DFT results

formula  symmetry  system  method  remark  result
amorphous InZnO_x (In/Zn = 1/3)  -  Zn atom (bonded to 5 O; 2.51 Å from the defect) at interstitial H (charge +1; as a hydroxyl; nearest metals Zn at 2.3 Å, Zn at 2.4 Å, Zn at 2.5 Å, Zn at 2.6 Å and Zn at 2.7 Å)  LAK on r²SCAN geometries  such values missed their lab check; a learned potential made the glass  electric quadrupole interaction constant C_Q(⁶⁷Zn) 16.5 MHz
InGaZnO4  P2/m  Os substitutional on Ga (Os_{Ga}), ordered-cation model, ground-state structure for each q  DD-r²SCAN  the supercell may bias an open shell's anisotropy; not checked against measurements  lowest principal value of the force dipole tensor at defect charge q = +3, Fermi level at the top of the valence band (positive when it dilates the crystal) 9.5 eV; median eigenvalue of Pij for q = +3 and EF = Ev (positive = lattice expansion) 14.7 eV; maximum eigenvalue of the elastic dipole tensor Pij for q = +3 and EF = E_VBM (positive = expansive) 24.1 eV
amorphous In-Ga-Zn oxide (In:Ga:Zn = 5:1:6)  -  O atom (bonded to 3 In and 1 Zn at 1.99 to 2.26 Å), defect-free, quenched sample 2  LAK on r²SCAN geometries  such values missed their lab check; a learned potential made the glass  ¹⁷O quadrupole coupling constant (C_Q) 3.08 MHz
α-cristobalite SiO2(101) with 4.9 single silanols per nm²  -  surface O atom (bonded to Si; accepting an H bond from N, accepting 2 H bonds from O; 0.1 Å below the adsorbate-free surface's top heavy atom) beside reacted HNEtMe (turned into C3H10N (with H from the slab, with no bond to the surface)), coverage 0.61 per nm²  HSE06 ΔSCF on r²SCAN+rVV10 geometries  its lab check passed, but had no case like this; other products may be lower  O 1s XPS binding energy referred to the vacuum level of the surface before adsorption and calibrated to a single measured peak 535.75 eV; O 1s BE shift from the substrate signal -2.21 eV
O/TiN(111) (1 ML in bulk-continuation N sites, 1/3 of the O present as OH)  -  surface Ti atom (bonded to 3 O, and to N of the adsorbate; 0.6 Å above the adsorbate-free surface's top heavy atom) beside intact adsorbed NH2, surface concentration Γ = 1.08 nm⁻²  PBEsol ΔSCF on r²SCAN+rVV10 geometries  its lab check passed, but had no case like this; an idealized termination; its calibration, in a metal, may not carry over; at best metastable, as a reacted form is lower; a bond of the surface opens  Ti 2p3/2 BE (vs. EF, one-point calibration to experiment) 455.76 eV
gas-phase reaction SiF2(CH3)2 → C2H6 + SiF2  -  -  r²SCAN-D4//PBE0-D3(BJ)  not checked against measurements  molar reaction enthalpy at 298 K 231.6 kJ/mol
Σ9 (110) twist grain boundary in fcc Al  -  -  r2SCAN  not checked against measurements  reversible work of separation into plain, relaxed crystal faces 1.47 J/m^2; ideal work of cleavage of the bulk crystal on the GB planes 2.20 J/m^2
Y3Os  Pnma  structure optimized with r2SCAN, axes chosen so that b > a > c  HSE06 + Boltzmann transport with a constant mean free path  the same calculation in r2SCAN missed its lab check  apparent Hall density at T = 295 K based on the magnitude of the average RH 1.21 ×10²² cm⁻³; μ_Hall/ℓ (T = 295 K, MFP ℓ in nm) 1.56 cm2/V·s
cubic BAs  F-43m  In on B's site, neutral, 1e20 defects/cm³  HSE06 (partly with r²SCAN force constants) + T-matrix and Boltzmann transport  the same calculation in r2SCAN missed its lab check; from a small supercell, whose images affect the defect strongly  average phonon-defect scattering rate at 1.5 THz 0.99 ns⁻¹; average phonon-defect scattering rate at 2 THz 6.1 ns⁻¹; average phonon-defect scattering rate at 3 THz 300 ns⁻¹; average phonon-defect scattering rate at 4 THz 62 ns⁻¹; average phonon-defect scattering rate at 6 THz 70 ns⁻¹; average phonon-defect scattering rate at 8 THz 50 ns⁻¹
Ta on Mo's site beside O on S's site in free-standing monolayer 2H-MoS2  -  -  r²SCAN+rVV10  a lower bound, as the guest's own compounds aren't counted; not checked against measurements  ΔEf(q = 0) at the Mo-rich limit, with μ_Ta set by Ta(bcc) and μ_O by O2(g) -3.45 eV; ΔEf(q = 0) at the S-rich limit, with μ_Ta set by Ta(bcc) and μ_O by O2(g) -4.84 eV
clean (110) surface of tungsten  -  HfCl4 adsorbed on a full inhibitor layer of butanethiol (bound by BuSH → C4H9* + S* + ½ H2; 2.7 per nm²), supercell area of 1.48 nm²  transition-state theory on r²SCAN+rVV10  not checked against measurements; with estimated vibrations  Arrhenius E_des for intact molecular desorption at 250 °C 0.48 eV; log10(A_des / s⁻¹) for molecular desorption at 250 °C 16.5; decadic logarithm of the molecular desorption rate constant in s⁻¹ at 150 °C 10.7; decadic logarithm of the molecular desorption rate constant in s⁻¹ at 250 °C 11.8; decadic logarithm of the molecular desorption rate constant in s⁻¹ at 350 °C 12.5
adsorbate-free amorphous Al2O3  -  reaction aniline → NHPh* + H* (by N-H scission), supercell area of 1.11 nm²  rev-vdW-DF2//r²SCAN+rVV10  r2SCAN+rVV10 missed its lab check on barriers; one patch of a glass that a learned potential made  activation barrier relative to the adsorbed state 0.85 eV; apparent barrier (transition state vs. separated reactants) -0.77 eV
Pt(CH3)(CO)2* → Pt(CH3)(CO)* + CO* over the Si-terminated (011) facet of PtSi (b < a < c)  -  -  harmonic transition-state theory on rev-vdW-DF2  this method missed its lab check on barriers; a pose with a barely broken bond is lower  log10(k_rev/s⁻¹) at 300 °C, per site at unit coverages 9.3
RuCl2(CO) surface species on a RuAl(100) slab with aluminum termination  -  -  optB88-vdW//rev-vdW-DF2  the same calculation in rev-vdW-DF2 missed its lab check  ΔEf (vs. Ru(s), CH4(g), H2O(g), HCl(g), H2(g)) -1.94 eV
HCl/SnO2(110) (rutile, 1.6 molecules nm⁻² adsorbed on the clean surface)  -  reaction HCl(g) → HCl(surface, split or whole), cell area 1.29 nm²  RPBE//r²SCAN+rVV10  not checked against measurements; sensitive to the slab's thickness  ΔEr averaged over coverage from 0 to this value -1.56 eV; mean differential reaction energy over the coverage step from 0.8 per nm² to this coverage -1.59 eV
aqueous cleavage of the Si-O bond of SiF3-OSO2OH (a cluster model of SiO2 in sulfuric acid) by water  -  associative mechanism, in pure water, 3 extra water molecules treated explicitly  ωB97M-V/SMD//B3LYP-D4  this method missed its lab check  Gibbs free energy of the reactant complex relative to the separated reactants at 25 °C -54.0 kJ/mol; G_rel of the 1st TS (forming Si–O bond, 25 °C, zero at separated reactants) -41.8 kJ/mol; ΔG(INT1, adduct) at 25 °C relative to separated reactants -58.4 kJ/mol; relative Gibbs energy of TS2 (hydrogen transfer, 25 °C, separated reactants as zero) -43.2 kJ/mol; ΔG(IM2) relative to isolated reactants (adduct, T = 25 °C) -72.6 kJ/mol; G_rel of the 3rd TS (Si-O bond-breaking step, T = 25 °C, zero at isolated reactants) -56.7 kJ/mol